First-principles data

crystal & space group & system & experimental value & method & theoretical bandgap energy [eV] \\
\hline
Nb2ZrS4Te2 & P-3m1 & - & - & N12-SX & 0.00 \\
ordered In$_{0.75}$Al$_{0.25}$Sb & P2/m & +3.6% shear strain between [100] and [010] & - & hybrid DFT (HSE06) & 0.00 \\
MgZn$_6$Te$_7$ & R3m & - & - & DFT (r2SCAN) & 1.82 \\
PbHg$_2$STe$_2$ & Imm2 & on the lattice of PbCd2STe2 & - & hybrid DFT (HSE06) & 1.11 \\
AgGaSe$_2$O$_8$ & C2/m & +3.6% uniaxial strain along [001], other dimensions held & - & DFT (LDA) & 1.49 \\
Ba2TiSnO6 & P4/mmm & +1.8% shear strain between [001] and [110] & - & PBEsol0 & 4.92 \\
Ga$_3$As$_2$Sb & Immm & - & - & SCAN+rVV10 & 0.00 \\
Rb$_2$CaPbBr$_6$ & Fm$\bar{3}$m & on the lattice of Cs2CaPbBr6 & - & hybrid DFT (HSE06) & 4.64 \\
Cs$_2$Rb$_2$KCuSb$_2$ & R$\bar{3}$m & -2% biaxial strain in the (10-10) plane & - & DFT (PBEsol) & 0.86 \\
Ir4AgCu & Amm2 & - & - & WC & 0.00 \\
Mg2TiGeO6 & C2/m & - & - & DFT (PBEsol) & 2.28 \\
Ba$_3$Mg$_2$Cu$_2$As$_4$ & P$\bar{3}$m1 & +2% uniaxial strain along [11-20] & - & hybrid DFT (HSE06) & 0.91 \\
Cd$_5$Hg$_2$STe$_6$ & Cm & -2.4% biaxial strain in the (001) plane & - & hybrid DFT (HSE06) & 0.96 \\
Mg$_2$CdZnO$_4$ & P3m1 & - & - & DFT (PBEsol) & 0.75 \\
CaEuFe4Si4 & Cmmm & - & - & DFT (PBEsol) & 0.00 \\
tetragonal Mo2B & I4/mcm & +0.5% uniaxial strain along [001] & unstrained Mo2B (I4/mcm): band gap = 0 eV (a metal, no gap) & vdW-DF3-opt1 & 0.00 \\
LiTaS$_3$ & Pnma & +3% biaxial strain in the (010) plane, other dimensions held & - & hybrid DFT (HSE06) & 1.74 \\
LaZnGa$_3$ & I$\bar{4}$m2 & - & - & DFT (LDA) & 0.00 \\
ordered ZnS$_{0.25}$Se$_{0.75}$ & Pmc2$_1$ & - & - & CAM-B3LYP & 5.22 \\
Ti$_5$Ru$_6$ & Immm & - & - & WC & 0.00 \\
KCNSe & Pbcm & - & - & r2SCAN+rVV10 & 3.92 \\
MnSe2 & P-3m1 & spins 120° spiral & - & hybrid DFT (HSE06) & 0.00 \\
Nb$_3$Mo$_3$PbGe & R3 & +2% uniaxial strain along [0001] & - & hybrid DFT (HSE06) & 0.00 \\
Pb3SnMgTe5 & R3m & -1% uniaxial strain along [11-20] & - & hybrid DFT (HSE06) & 0.80 \\